First-principles data

We ran GGA-PBEsol on CdMg7 [P-6m2] and found that its volume is 21.9 Å³ per atom.
We ran SevenNet-l3i5 (machine-learned potential) on SiGe15 [P3m1] and found that its volume is 23.6 Å³ per atom.
We ran GGA-PBE on NaLiSb2F12 [R-3m] and found that its volume is 17.3 Å³ per atom.
When Ru2NiAgAl4 [R-3m] is calculated with SevenNet-0 (machine-learned potential), the volume is 13.8 Å³ per atom.